DFT results

HSE06 on r2SCAN geometries gives an O atom (neighbours In at 2.10 Å (which has 5 O), In at 2.17 Å (5 O), In at 2.26 Å (6 O), In at 2.35 Å (6 O); 2.31 Å from the defect) at an O vacancy (charge +2; the missing O was bonded to 2 In and 2 Ga; nearest metals In at 2.3 Å, Ga at 2.5 Å, In at 2.6 Å, Ga at 3.0 Å and Ga at 3.3 Å) in amorphous InGaZnO4 of low density (5.53 g/cm³) (remark: such values missed their lab check; a learned potential made the glass) a quadrupole coupling C_Q of ¹⁷O of 2.72 MHz and a field-gradient asymmetry η of 0.81.